Al₂InBN₄ (P4̄2m), +1.2% axial strain in the [001] direction by HSE06 -> calculated bandgap energy 3.4 eV
Ba₃Sb₂O₈ (R3̄m), -2.4% isotropic strain within the (0001) plane by HSE06 -> calculated bandgap energy 4.8 eV
wurtzite ZnSe (P6₃mc), +3.6% shear, axes [112̄0] and [11̄00] by r2SCAN -> calculated bandgap energy 1.8 eV [experiment: unstrained ZnSe (wurtzite, P63mc): band gap 2.83 eV (300 K, direct)]
ZnBeSTe (R3m), +1.6% axial strain in the [0001] direction by DD-RSH-CAM -> calculated bandgap energy 1.8 eV
Ba2SrCa (Imm2) by HSE06 -> calculated bandgap energy 0.0 eV
NbHfS4 (P-6m2) by r²SCAN+rVV10 -> calculated bandgap energy 0.0 eV
Rb₄H₃I (Pm3̄m) by HSE06 -> calculated bandgap energy 3.7 eV
ZnMg₃O₄ (P3m1), +2% axial strain in the [0001] direction by PBEsol0 -> calculated bandgap energy 4.4 eV
Be₂Sn₂P₃Bi (C2) by TPSSh -> calculated bandgap energy 0.7 eV
KAgF6 (R-3m), at 4.5 GPa by LDA -> calculated bandgap energy 1.3 eV
Al₄CuTi (Cmmm) by PBEsol+DMFT -> calculated bandgap energy 0.0 eV
AuPtAl₂Ba (I4mm) by optB88-vdW -> calculated bandgap energy 0.0 eV